Formula, Symmetry, Case, Theory, Work function [eV]
nickeline (nickel arsenide), -, "(10-12)-oriented surface, no spin", DFT-r2SCAN, 5.05
ScZr2Ga2(310) surface, No. 127, -, DFT-r2SCAN, 3.79
Zr3AlC(010) surface, No. 63, -, DFT-r2SCAN, 3.82
Ti4MnRu3(103) surface, No. 123, -, DFT-r2SCAN, 4.24